DFT results

TaPtSe3Te (Cm, No. 8), under biaxial strain of -3.6% in the (100) plane by HSE06+D3(BJ) → V/N 20.9 Å^3/atom
InAl3P4 (Amm2) by HSE06 → calculated bandgap 2.08 eV
TaIrNiZn (I-4m2, No. 119) by HSE06 → V/N 13.9 Å^3/atom
SrCuAsF (P4/nmm, No. 129), sheared by +1.12% between the [100] and [001] axes by SevenNet-0 (machine-learned potential) → strain-induced change in total energy 0.175 meV per atom, shear component of the stress tensor 0.269 GPa